TiSnPtSe6 (space group P312), sheet, 2 layers by LDA => EA 5.63 eV
bismuth selenide bromide (BiSeBr) (space group P6_3mc), free-standing 2D crystal, 4L by PBEsol+D3 (remark: doubtful) => EA 5.88 eV
Sn2Pb3SeTe4(100) surface (space group Imm2), film 4.5 angstroms in thickness by r2SCAN+rVV10 => EA 3.53 eV
MgZn2O3 (space group C2221), (110) surface, 12.9 Å film by PBEsol => EA 4.78 eV